{"formula": "amorphous InGaZnO4 with 6.9 OH per nm²", "case": "loss peak (mostly the O-H stretch of weakly hydrogen-bonded OH bonded to Ga and W) in the infrared difference spectrum (after less before, reacting groups only, field normal to the surface, 20 cm-1 line width) of the step O-WF5* + H2O → O-WF4(OH)* + HF (earlier: WF6 binds at O-H and loses F as HF), 1.2 nm² cell", "xc": "r2SCAN+rVV10", "remark": "not checked against measurements; one small patch, and a learned potential made the glass; the product may have lower forms", "infrared (IR) absorption intensity lost per simulation cell, as for one line of the same height [km/mol]": 45}
{"formula": "α-cristobalite SiO2(101) with 4.9 single silanols per nm²", "case": "loss peak (mostly the O-H stretch of weakly hydrogen-bonded OH bonded to Si; the lower in wavenumber of 2 such) in the infrared difference spectrum (after less before, reacting groups only, field normal to the surface, 20 cm-1 line width) of the step O-H* + Si(nPr)Cl3 → O-Si(nPr)Cl2* + HCl, 1.6 nm² cell", "xc": "r2SCAN+rVV10", "remark": "not checked against measurements; the product may have lower forms", "infrared (IR) absorption intensity lost per simulation cell, as for one line of the same height [km/mol]": 18}
{"formula": "hydroxylated m-HfO2(-111) with 2.3 terminal and 2.3 bridging OH groups per nm²", "case": "loss peak (mostly the O-H stretch of OH bonded to two Hf) in the infrared difference spectrum (after less before, reacting groups only, field normal to the surface, 20 cm-1 line width) of the step O-H* + O-Hf(OH)3* → (O)2Hf(OH)2* + H2O (earlier: HfCl4 binds at O-H and loses Cl as HCl, then H2O replaces the grafted group's Cl with OH, releasing HCl (three times)), 1.3 nm² per periodic cell", "xc": "r2SCAN+rVV10", "remark": "not checked against measurements; the product may have lower forms", "infrared (IR) absorption intensity lost per simulation cell, as for one line of the same height [km/mol]": 5.5}
{"formula": "hydroxylated α-Al2O3(0001) (15.3 bridging OH/nm²)", "case": "loss peak (mostly the O-H stretch of OH bonded to two Al) in the infrared difference spectrum (after less before, reacting groups only, field normal to the surface, 20 cm-1 line width) of the step Ru(chd)(CO)3 → Ru(chd)(CO)2* + CO (chd = 1,3-cyclohexadiene), 1.4 nm² per periodic cell", "xc": "r2SCAN+rVV10", "remark": "not checked against measurements; the product may have lower forms", "infrared (IR) absorption intensity lost per simulation cell, as for one line of the same height [km/mol]": 7.2}